Calculated properties

Task: estimate the HSE result for the (110) facet of CuInSn$_{2}$ (space group P4/mmm) (11.3 Å thick film).
Answer: computed band gap E$_{g}$ 0.00 eV

Q: What does r²SCAN give for Fe$_{12}$Ir$_{2}$AlSn (space group P2/m)?
A: The volume per atom is 12.9 Å³ per atom.

Q: What does r²SCAN give for the neutral point defect $\mathrm{Ge_{Ni}}$ (next to 2 Ni, 2 Pd and 6 Si) in PdNi$_{7}$Ge$_{2}$Si$_{6}$ (space group Pm) (32-atom supercell)?
A: The electronic DOS in a window of about ±0.4 eV centered on the Fermi energy is 0.340 states/eV per atom.

Q: What does GGA-PBEsol give for the (100) facet of Cs$_{2}$PtH$_{4}$ (space group P4$_{2}$/mnm) (9.1 Å thick film)?
A: The surface energy per unit area is 0.18 J m⁻².

Q: What does rVV10 give for an ultrathin sheet of Zr$_{3}$Ti$_{2}$S$_{10}$ (space group C2/m) (layer number N = 1)?
A: The ionization energy is 6.35 eV.

Q: What does r²SCAN give for the (100) surface of GaAl2AsSb2 (space group I-4m2) (8.5 Å film)?
A: The surface energy per unit area is 0.65 J m⁻².

Q: What does r²SCAN give for the neutral point defect $\mathrm{O_{i}}$ in Ca$_{2}$YCu$_{2}$ (space group P4/mbm) (30-atom host supercell, chemical potentials taken from the elemental phases)?
A: The defect formation enthalpy ΔH$_{f}$ is -6.19 eV.

Q: What does HSEsol give for the point defect $\mathrm{La_{Y}}$ in Y$_{2}$IrAl$_{3}$ (space group P6$_{3}$/mmc) (sublattice concentration 1/12)?
A: The electronic DOS in a window of about ±0.4 eV centered on the Fermi energy is 0.302 states/eV per atom.

Task: estimate the r²SCAN result for the (010) facet of Ge$_{5}$S$_{2}$SeTe$_{2}$ (space group Cm) (4.0 Å thick film) (remark: doubtful: it includes the strain energy of another functional's geometry).
Answer: surface energy per unit area 0.13 J m⁻²

Q: What does r²SCAN give for BaPdAlSi2 (100) (space group I-4m2, no. 119) (4.3 Å thick layer)?
A: The surface energy per unit area is 0.84 J m⁻².

Q: What does GGA-PBEsol give for the neutral point defect $\mathrm{V_{Ir}}$ (next to 4 Ir and 8 Nb) in Nb$_{4}$Ir$_{3}$Rh (space group Pmmm) (32-atom supercell)?
A: The electronic DOS in a window of about ±0.4 eV centered on the Fermi energy is 0.842 states/eV per atom.

Task: estimate the r²SCAN result for CaIrB (space group C2/m).
Answer: unit-cell parameter a 6.990 Å, lattice parameter b 8.902 Å, cell length c 6.920 Å, calculated density 7.500 g/cm³, mean nearest-neighbour (NN) spacing 2.336 Å and angle β between the conventional lattice vectors a and c 90.61 degrees

Q: What does OFR2 give for the (110) facet of YAgCu (space group I4mm) (10.0 Å thick film) (remark: doubtful: it includes the strain energy of another functional's geometry)?
A: The surface energy per unit area is 1.07 J m⁻².

Q: What does r²SCAN give for the (001) surface of CrCu8 (space group I4/mmm) (3.6 Å film)?
A: The electronic DOS in a window of about ±0.2 eV centered on the Fermi energy is 0.338 states/eV per atom and the highest spin moment of any atom is 3.912 Bohr magnetons.

Task: estimate the GGA-PBEsol result for Cu$_{3}$FeSe$_{4}$ (space group P$\bar{4}$3m).
Answer: electronic DOS in a window of about ±0.4 eV centered on the Fermi energy 0.450 states/eV per atom and highest spin moment of any atom 2.639 Bohr magnetons

Task: estimate the GGA-PBEsol result for Ba$_{4}$ZnCuH$_{12}$ (space group Cmmm) (remark: doubtful: it relaxed to a cell whose proportions differ from the given one's by over 8%).
Answer: ΔH$_{f}$ -0.40 eV/atom